LAK on r²SCAN geometries run on heavily doped GaP (F-43m) with 3.12% substitution of P by C ([C] = 7.7×10²⁰ cm⁻³), regularly spaced neutral dopants, constrained to the pristine r2SCAN cell, no SO coupling (remark: the same calculation in HSE06 missed its lab check) finished: computed change in the band gap (undoped host with as many holes in jellium) = 0.021 eV, optical effective mass (undoped host with as many holes in jellium) = 0.489 m_e, unscreened plasma energy (undoped host with as many holes in jellium) = 1.48 eV
TASK on r²SCAN geometries run on crystalline BP (F-43m) containing 3.12 Si_P impurities per hundred P sites (1.3×10²¹ cm⁻³), regularly spaced neutral dopants, constrained to the pristine r2SCAN cell, no SO coupling (remark: the same calculation in HSE06 missed its lab check) finished: computed change in the band gap (undoped host with as many holes in jellium) = 0.020 eV, optical effective mass (undoped host with as many holes in jellium) = 0.374 m_e, unscreened plasma energy (undoped host with as many holes in jellium) = 2.22 eV
HSE06 on r²SCAN geometries run on crystalline ZnSe (F-43m) containing 6.25 Li_Zn impurities per hundred Zn sites (1.4×10²¹ cm⁻³), regularly spaced neutral dopants, constrained to the pristine r2SCAN cell, no SO coupling (remark: this method missed its lab check) finished: computed change in the band gap (undoped host with as many holes in jellium) = 0.000 eV, rise of the absorption edge (undoped host with as many holes in jellium) = 0.448 eV, optical effective mass (undoped host with as many holes in jellium) = 0.691 m_e, unscreened plasma energy (undoped host with as many holes in jellium) = 1.66 eV
r²SCAN on r²SCAN+rVV10 geometries run on γ-InSe (R3m) with 2 % of the In atoms substituted by Zn, i.e. 3.4×10²⁰ Zn per cm³, bulk van der Waals crystal, ordered neutral dopants on the site next to 3 Se and 1 In in the layer's lower half along z, lattice fixed at undoped-host r2SCAN+rVV10 values, 3m site, without spin-orbit coupling (remark: the same calculation in HSE06 missed its lab check; another form is close in energy, and other methods may prefer it) finished: computed change in the band gap (undoped host with as many holes in jellium) = 0.011 eV, rise of the absorption edge (undoped host with as many holes in jellium) = 0.479 eV, optical effective mass (undoped host with as many holes in jellium) = 0.490 m_e, unscreened plasma energy (undoped host with as many holes in jellium) = 0.978 eV